Computed values

PNO (P-4, No. 81) was studied in r2SCAN meta-GGA, where its lowest optical phonon at the zone centre (negative if imaginary) equals 87.62 cm⁻¹, its mean lattice thermal conductivity at 300 K equals 39.74 W/(m K), its lattice thermal conductivity across the c axis at 300 K equals 43.84 W/(m K), its lattice thermal conductivity along the c axis at 300 K equals 31.54 W/(m K) and its mean lattice thermal conductivity at 300 K with a single isotope of each element equals 39.78 W/(m K).
RbIrSe2 (R3m, No. 160) was studied in DFT (PBEsol), where its lowest optical phonon at the zone centre (negative if imaginary) equals 72.11 cm⁻¹.